With RPBE ΔSCF on r²SCAN+rVV10 geometries, we obtain for a Ru atom (bonded to 6 C, and to 3 Ru of the surface) of intact adsorbed (2,4-dimethylpentadienyl)(ethylcyclopentadienyl)ruthenium on pristine Ru(0001) (at a coverage of 0.99/nm²) (remark: its lab check passed, but had no case like this; partly dissociated, with a bond stretched by over 18%; less sure for a transition metal in a compound) a Ru 3d5/2 core-level binding energy relative to EF (calibrated against one experimental peak) of 279.77 eV and a Ru 3d5/2 relative binding energy (substrate line set to zero) of -0.22 eV.